At the Boltzmann equation in r²SCAN level, Zn2GaO2N in Cmc21 shows a r2SCAN coherence fraction κC/(κP + κC) at 300 K of 0.66 %, a r2SCAN Boltzmann-transport lattice thermal conductivity anisotropy (highest/lowest direction) at 300 K of 1.21, a lattice thermal conductivity along the least conductive direction at 300 K (BTE, r2SCAN) of 33.05 W/(m·K), a mean relative phonon linewidth at 300 K (r2SCAN) of 1.0 % and an average lattice thermal conductivity at 300 K from the Boltzmann transport equation with r2SCAN of 36.78 W/(m·K). According to Boltzmann equation in r²SCAN, CuZn2InSe4 in I-42m has a r2SCAN coherence fraction κC/(κP + κC) at 300 K of 1.75 %, a r2SCAN Boltzmann-transport lattice thermal conductivity anisotropy (highest/lowest direction) at 300 K of 1.00, a lattice thermal conductivity along the least conductive direction at 300 K (BTE, r2SCAN) of 8.23 W/(m·K), a mean relative phonon linewidth at 300 K (r2SCAN) of 1.8 % and an average lattice thermal conductivity at 300 K from the Boltzmann transport equation with r2SCAN of 8.24 W/(m·K). At the Boltzmann equation in r²SCAN level, CuMg2GaS4 in I-42m shows a r2SCAN coherence fraction κC/(κP + κC) at 300 K of 2.74 %, a r2SCAN Boltzmann-transport lattice thermal conductivity anisotropy (highest/lowest direction) at 300 K of 1.16, a lattice thermal conductivity along the least conductive direction at 300 K (BTE, r2SCAN) of 5.86 W/(m·K), a mean relative phonon linewidth at 300 K (r2SCAN) of 2.3 % and an average lattice thermal conductivity at 300 K from the Boltzmann transport equation with r2SCAN of 6.48 W/(m·K). According to Boltzmann equation in r²SCAN+rVV10, TlPd2Te3 in P-3m1 has a r2SCAN coherence fraction κC/(κP + κC) at 300 K of 5.60 % and a mean relative phonon linewidth at 300 K (r2SCAN) of 1.7 %. According to Boltzmann equation in r²SCAN, ordered Mg0.8Zn0.2O in C2/m has a r2SCAN coherence fraction κC/(κP + κC) at 300 K of 4.68 %, a r2SCAN Boltzmann-transport lattice thermal conductivity anisotropy (highest/lowest direction) at 300 K of 1.80, a lattice thermal conductivity along the least conductive direction at 300 K (BTE, r2SCAN) of 11.35 W/(m·K), a mean relative phonon linewidth at 300 K (r2SCAN) of 1.4 % and an average lattice thermal conductivity at 300 K from the Boltzmann transport equation with r2SCAN of 15.92 W/(m·K). According to Boltzmann equation in r²SCAN, Mn3TeO6 in R-3 has a r2SCAN coherence fraction κC/(κP + κC) at 300 K of 14.75 % and a mean relative phonon linewidth at 300 K (r2SCAN) of 3.4 %. At the Boltzmann equation in r²SCAN level, MnV2O5 in Cmcm shows a r2SCAN coherence fraction κC/(κP + κC) at 300 K of 5.54 % and a mean relative phonon linewidth at 300 K (r2SCAN) of 2.5 %. At the Boltzmann equation in r²SCAN level, CaBeO2 in P3121 shows a r2SCAN coherence fraction κC/(κP + κC) at 300 K of 5.10 %, a r2SCAN Boltzmann-transport lattice thermal conductivity anisotropy (highest/lowest direction) at 300 K of 1.21, a lattice thermal conductivity along the least conductive direction at 300 K (BTE, r2SCAN) of 8.72 W/(m·K), a mean relative phonon linewidth at 300 K (r2SCAN) of 1.7 % and an average lattice thermal conductivity at 300 K from the Boltzmann transport equation with r2SCAN of 9.32 W/(m·K). According to Boltzmann equation in r²SCAN, SrTb2Se4 in Pnma has a r2SCAN coherence fraction κC/(κP + κC) at 300 K of 12.76 %, a r2SCAN Boltzmann-transport lattice thermal conductivity anisotropy (highest/lowest direction) at 300 K of 2.78, a lattice thermal conductivity along the least conductive direction at 300 K (BTE, r2SCAN) of 0.87 W/(m·K), a mean relative phonon linewidth at 300 K (r2SCAN) of 1.8 % and an average lattice thermal conductivity at 300 K from the Boltzmann transport equation with r2SCAN of 1.51 W/(m·K). At the Boltzmann equation in r²SCAN level, double perovskite Ba2ScNbO6 shows a r2SCAN coherence fraction κC/(κP + κC) at 300 K of 7.30 %, a r2SCAN Boltzmann-transport lattice thermal conductivity anisotropy (highest/lowest direction) at 300 K of 1.00, a lattice thermal conductivity along the least conductive direction at 300 K (BTE, r2SCAN) of 6.93 W/(m·K), a mean relative phonon linewidth at 300 K (r2SCAN) of 2.2 % and an average lattice thermal conductivity at 300 K from the Boltzmann transport equation with r2SCAN of 6.93 W/(m·K). At the Boltzmann equation in r²SCAN level, beta-sodium metagallate shows a r2SCAN coherence fraction κC/(κP + κC) at 300 K of 4.40 %, a r2SCAN Boltzmann-transport lattice thermal conductivity anisotropy (highest/lowest direction) at 300 K of 1.32, a lattice thermal conductivity along the least conductive direction at 300 K (BTE, r2SCAN) of 7.97 W/(m·K), a mean relative phonon linewidth at 300 K (r2SCAN) of 1.8 % and an average lattice thermal conductivity at 300 K from the Boltzmann transport equation with r2SCAN of 9.40 W/(m·K). At the Boltzmann equation in r²SCAN level, CdSiN2 in Pna21 shows a r2SCAN coherence fraction κC/(κP + κC) at 300 K of 1.03 %, a r2SCAN Boltzmann-transport lattice thermal conductivity anisotropy (highest/lowest direction) at 300 K of 1.19, a lattice thermal conductivity along the least conductive direction at 300 K (BTE, r2SCAN) of 23.93 W/(m·K), a mean relative phonon linewidth at 300 K (r2SCAN) of 0.9 % and an average lattice thermal conductivity at 300 K from the Boltzmann transport equation with r2SCAN of 26.49 W/(m·K). According to Boltzmann equation in r²SCAN, Li3LuP2 in P-3m1 has a r2SCAN coherence fraction κC/(κP + κC) at 300 K of 6.90 %, a r2SCAN Boltzmann-transport lattice thermal conductivity anisotropy (highest/lowest direction) at 300 K of 1.37, a lattice thermal conductivity along the least conductive direction at 300 K (BTE, r2SCAN) of 3.48 W/(m·K), a mean relative phonon linewidth at 300 K (r2SCAN) of 2.5 % and an average lattice thermal conductivity at 300 K from the Boltzmann transport equation with r2SCAN of 4.34 W/(m·K). At the Boltzmann equation in r²SCAN level, SrZnSbF in P4/nmm shows a r2SCAN coherence fraction κC/(κP + κC) at 300 K of 5.28 %, a r2SCAN Boltzmann-transport lattice thermal conductivity anisotropy (highest/lowest direction) at 300 K of 2.53, a lattice thermal conductivity along the least conductive direction at 300 K (BTE, r2SCAN) of 1.25 W/(m·K), a mean relative phonon linewidth at 300 K (r2SCAN) of 3.1 % and an average lattice thermal conductivity at 300 K from the Boltzmann transport equation with r2SCAN of 2.52 W/(m·K). At the Boltzmann equation in r²SCAN level, Ag2InGaS4 in I-4 shows a r2SCAN coherence fraction κC/(κP + κC) at 300 K of 12.75 %, a r2SCAN Boltzmann-transport lattice thermal conductivity anisotropy (highest/lowest direction) at 300 K of 1.14, a lattice thermal conductivity along the least conductive direction at 300 K (BTE, r2SCAN) of 0.74 W/(m·K), a mean relative phonon linewidth at 300 K (r2SCAN) of 3.5 % and an average lattice thermal conductivity at 300 K from the Boltzmann transport equation with r2SCAN of 0.81 W/(m·K). At the Boltzmann equation in r²SCAN level, SrMg(CO3)2 in R-3 shows a r2SCAN coherence fraction κC/(κP + κC) at 300 K of 17.46 %, a r2SCAN Boltzmann-transport lattice thermal conductivity anisotropy (highest/lowest direction) at 300 K of 1.33, a lattice thermal conductivity along the least conductive direction at 300 K (BTE, r2SCAN) of 1.94 W/(m·K), a mean relative phonon linewidth at 300 K (r2SCAN) of 5.6 % and an average lattice thermal conductivity at 300 K from the Boltzmann transport equation with r2SCAN of 2.37 W/(m·K). According to Boltzmann equation in r²SCAN, Cd4OS3 in Pmn21 has a r2SCAN coherence fraction κC/(κP + κC) at 300 K of 2.20 %, a r2SCAN Boltzmann-transport lattice thermal conductivity anisotropy (highest/lowest direction) at 300 K of 1.23, a lattice thermal conductivity along the least conductive direction at 300 K (BTE, r2SCAN) of 4.81 W/(m·K), a mean relative phonon linewidth at 300 K (r2SCAN) of 1.1 % and an average lattice thermal conductivity at 300 K from the Boltzmann transport equation with r2SCAN of 5.32 W/(m·K). According to Boltzmann equation in r²SCAN, Zr3N4 in Pnma has a r2SCAN coherence fraction κC/(κP + κC) at 300 K of 12.7 %, a r2SCAN Boltzmann-transport lattice thermal conductivity anisotropy (highest/lowest direction) at 300 K of 2.66, a lattice thermal conductivity along the least conductive direction at 300 K (BTE, r2SCAN) of 3.04 W/(m·K), a mean relative phonon linewidth at 300 K (r2SCAN) of 2.3 % and an average lattice thermal conductivity at 300 K from the Boltzmann transport equation with r2SCAN of 5.05 W/(m·K). At the Boltzmann equation in r²SCAN level, ZnWN2 in P63/mmc shows a r2SCAN coherence fraction κC/(κP + κC) at 300 K of 1.02 %, a r2SCAN Boltzmann-transport lattice thermal conductivity anisotropy (highest/lowest direction) at 300 K of 3.22, a lattice thermal conductivity along the least conductive direction at 300 K (BTE, r2SCAN) of 6.91 W/(m·K), a mean relative phonon linewidth at 300 K (r2SCAN) of 1.2 % and an average lattice thermal conductivity at 300 K from the Boltzmann transport equation with r2SCAN of 17.16 W/(m·K). According to Boltzmann equation in r²SCAN, Hg3CdTe4 in P-43m has a r2SCAN coherence fraction κC/(κP + κC) at 300 K of 10.84 % and a mean relative phonon linewidth at 300 K (r2SCAN) of 6.4 %. According to Boltzmann equation in r²SCAN, Zn4Ge2O7(O3) in Imm2 has a r2SCAN coherence fraction κC/(κP + κC) at 300 K of 5.28 %, a r2SCAN Boltzmann-transport lattice thermal conductivity anisotropy (highest/lowest direction) at 300 K of 1.32, a lattice thermal conductivity along the least conductive direction at 300 K (BTE, r2SCAN) of 4.52 W/(m·K), a mean relative phonon linewidth at 300 K (r2SCAN) of 2.5 % and an average lattice thermal conductivity at 300 K from the Boltzmann transport equation with r2SCAN of 5.08 W/(m·K). According to Boltzmann equation in r²SCAN, Th6PdC4 in Cmcm has a r2SCAN coherence fraction κC/(κP + κC) at 300 K of 7.15 % and a mean relative phonon linewidth at 300 K (r2SCAN) of 2.3 %. At the Boltzmann equation in r²SCAN level, diopside (CaMgSi2O6) in C2/c shows a r2SCAN coherence fraction κC/(κP + κC) at 300 K of 7.13 %, a r2SCAN Boltzmann-transport lattice thermal conductivity anisotropy (highest/lowest direction) at 300 K of 1.76, a lattice thermal conductivity along the least conductive direction at 300 K (BTE, r2SCAN) of 5.95 W/(m·K), a mean relative phonon linewidth at 300 K (r2SCAN) of 1.2 % and an average lattice thermal conductivity at 300 K from the Boltzmann transport equation with r2SCAN of 7.74 W/(m·K). In experiments on it, the thermal conductivity is 4.27 W/(m K) (diopside, polycrystal, 293 K, natural aggregate, density 3.24 g/cm3). At the Boltzmann equation in r²SCAN level, Cu2SiTe2Se in Cmc21 shows a r2SCAN coherence fraction κC/(κP + κC) at 300 K of 1.92 %, a r2SCAN Boltzmann-transport lattice thermal conductivity anisotropy (highest/lowest direction) at 300 K of 1.07, a lattice thermal conductivity along the least conductive direction at 300 K (BTE, r2SCAN) of 4.82 W/(m·K), a mean relative phonon linewidth at 300 K (r2SCAN) of 1.5 % and an average lattice thermal conductivity at 300 K from the Boltzmann transport equation with r2SCAN of 4.97 W/(m·K).